Simulation summary

When rhombohedral HgIn (space group R-3m) is calculated with GGA-PBE, the magnetization M is 0.00 μB per atom.
When monoclinic HfGeS4 (space group P2/m) is calculated with r²SCAN+rVV10, the magnetization M is 0.00 μB per atom.
When MgSeO3 (space group R-3) is calculated with rev-vdW-DF2, the magnetization M is 0.00 μB per atom.
We ran r²SCAN on tetragonal Cs2Li3InO4 (space group P42/nnm) and found that its magnetization M is 0.00 μB per atom.
We ran r²SCAN on orthorhombic ZrNiP (space group Pnma) and found that its magnetization M is 0.00 μB per atom.
When vacancy-ordered double perovskite K2PdCl6 is calculated with vdW-DF-cx, the magnetization M is 0.00 μB per atom.
We ran rev-vdW-DF2 on rhombohedral KSbO3 (space group R-3) and found that its magnetization M is 0.00 μB per atom.
When monoclinic PaUAs4 (space group P21/m) is calculated with r²SCAN (remark: the magnetic order is undecided), the magnetization M is 0.00 μB per atom.
We ran r²SCAN on orthorhombic Sr3WN4 (space group Pbca) and found that its magnetization M is 0.00 μB per atom.
When orthorhombic Ti5(CN2)N5 (space group Pmmm) is calculated with r²SCAN, the magnetization M is 0.00 μB per atom.
When tetragonal BaScPd2 (space group P4/nmm) is calculated with r²SCAN, the magnetization M is 0.00 μB per atom.
When hexagonal Ba3MgSe2S3 (space group P63/mcm) is calculated with r²SCAN+rVV10, the magnetization M is 0.00 μB per atom.
We ran r²SCAN on orthorhombic MoGe2 and found that its magnetization M is 0.00 μB per atom.
We ran r²SCAN+rVV10 on Cd2SiO4 (space group Fddd) and found that its magnetization M is 0.00 μB per atom.
When AcOCl (space group P4/nmm) is calculated with r²SCAN, the magnetization M is 0.00 μB per atom.
We ran r²SCAN+rVV10 on cubic Au3NbSe4 (space group P-43m) and found that its magnetization M is 0.00 μB per atom.